Task: estimate the optB88-vdW//r2SCAN+rVV10 result for the reaction Hf(NMe2)4 → Hf(NMe2)3* + NMe2* (Hf(NMe2)4 = tetrakis(dimethylamido)hafnium) at a full inhibitor layer of benzaldehyde (bound by benzaldehyde → C7H5O* + ½ H2; 2.0 per nm²) on bare W(110) (1.48 nm² cell) (remark: not checked against measurements; from a constrained structure, not a true saddle; the inhibitors move aside, over an unknown barrier).
Answer: saddle-point energy relative to the isolated reactants 0.12 eV, activation barrier from the adsorbed state 1.07 eV and shift of the transition-state energy by the inhibitor, inhibited less uninhibited surface, each at its best site 3.08 eV

Task: estimate the r2SCAN-D4//ωB97X-D3(BJ) result for the gas-phase protolysis SiCl(CH3)3 + CH3OH → Si(CH3)3(OCH3) + HCl (remark: the same calculation in ωB97M-V missed its lab check on activation energies).
Answer: H(TS) − H(separated reactants) at 298 K on the singlet (S = 0) surface 88.2 kJ/mol

Q: What does BEEF-vdW on rescaled rev-vdW-DF2 geometries give for F in place of one Cu atom 3.7 Å below the Cu(110) surface (remark: the same calculation in rev-vdW-DF2 missed its lab check on pure metals)?
A: The formation energy of substitutional F on the Cu site relative to HF(g) − 1/2 H$_2$(g) and Cu(s) is 1.70 eV.

Q: What does DFT (PBEsol) give for indium phosphide (No. 216) (in compression along [110], other stresses relaxed)?
A: The σ$_{true}$ (compression positive) at compressive strain ε = 12% is 12.9 GPa.